DFT results

When the reaction HI* → H* + I* on Al-terminated θ-CuAl2(001) precovered with 6.8 I per nm² (1.46 nm² cell) is calculated with optB88-vdW//rev-vdW-DF2 (remark: not checked against measurements; the surface itself rearranges), the reaction energy (each species adsorbed separately) is -0.31 eV.

When an O atom (bonded to 2 In, 1 Ga and 1 Zn; 3.98 Å from the defect) at an O vacancy holding one H (charge +1; as H on metal; the missing O was bonded to 1 In and 2 Ga; nearest metals Ga at 1.7 Å, Ga at 2.2 Å, In at 2.3 Å, In at 3.0 Å and Zn at 3.4 Å) in amorphous In-Ga-Zn-O (In:Ga:Zn = 2:1:1) is calculated with HSE06 on r2SCAN geometries (remark: such values missed their lab check; a learned potential made the glass), the quadrupole coupling C_Q of ¹⁷O is -3.62 MHz.

We ran PBE0-D3(BJ) on r2SCAN+rVV10 geometries on the reaction Si-O + NH3 → Si-NH2 + H-O of one molecule with one Si-O bond in amorphous phase of ZrSiO<sub>4</sub> (one typical bond, r(Si–O) = 1.64 Å, CN(attacked Si) = 4 O, CN(leaving O) = 1 Si + 2 Zr, θ at O = 113°, 132° relative to the bond) (remark: barely checked against measurements; a learned potential made the glass; other bonds change too; probably about 0.2 eV too low, to judge by coupled cluster on molecules; the search is unsure in glasses with a metal) and found that its transition-state energy (relative to the free gas and the empty glass) is 1.90 eV.

We ran PBEsol on a 4-atom Ti cluster on bare rutile TiO2(110) (lowest form found, unreacted with the surface) (remark: the same calculation in r2SCAN+rVV10 missed its lab check; a larger cell may hold a lower, longer shape; rests on an intact structure that is metastable against reacting with the surface; its magnetic state differs between methods; depends on the slab's thickness) and found that its energy per atom relative to the bulk metal is 0.03 eV and its binding energy per atom against free atoms (positive if bound) is 5.79 eV.

We ran r2SCAN-D4/SMD//B3LYP-D4 with no outer waters and a literature proton hydration energy on the reaction [Sn(H<sub>2</sub>PO<sub>4</sub>)(OH)<sub>3</sub>(H<sub>2</sub>O)<sub>2</sub>](aq) ⇌ [Sn(HPO<sub>4</sub>)(OH)<sub>3</sub>(H<sub>2</sub>O)<sub>2</sub>]⁻(aq) + H⁺(aq) (ligand, in any protonation state: phosphate) (remark: the same calculation in ωB97M-V/SMD missed its lab check; the method's mean absolute error on like measurements is 4.0 log units) and found that its pKa at 25 °C is 1.5.

We ran r2SCAN with HSE06 band edges on a Ta atom occupying an In lattice site (Ta<sub>In</sub>) in ordered In<sub>0.25</sub>Al<sub>0.75</sub>As (P-43m) (alloy with an ordered atomic arrangement) (remark: spin-orbit coupling matters here, and is left out; less sure for a partly filled d or f shell) and found that its transition level above valence band (+2/+1) is 0.52 eV, its transition level below conduction band (+2/+1) is 1.63 eV, its transition level above valence band (+1/0) is 0.99 eV and its transition level below conduction band (+1/0) is 1.16 eV.

We ran PBEsol on HSE06 geometries on a W–vacancy defect pair (W<sub>Hf</sub>–V<sub>O</sub>) in ordered Hf<sub>0.5</sub>Zr<sub>0.5</sub>O<sub>2</sub> (Pc) (polar orthorhombic phase, Hf and Zr in alternate (001) planes, charge +1, spin 1/2, on the O site with 2 Hf and 2 Zr at a mean 2.19 Å, about C1 symmetry, nucleus: Zr with 6 O at 2.06 to 2.23 Å, 3.41 Å from the atom with the most spin) (remark: hardly checked against measurements for such a metal; the isotropic part is numerically unsure by about 3 MHz; the isotropic part lacks core polarization) and found that its isotropic ⁹¹Zr hyperfine coupling a is 7.17 MHz.

When a bilayer of H-WSeTe (Se-W-Te from the bottom) on H-WSeTe (Te-W-Se from the bottom) midway between AbA BaB and AbA CbC stacking (sites labeled bottom to top, uppercase for anions and lowercase for cations) is calculated with rev-vdW-DF2 (remark: not checked against measurements; sensitive to the choice of valence shells), the energy relative to AbA BaB stacking is 22.86 meV per unit cell and the interlayer spacing between the facing atomic planes is 3.253 Å.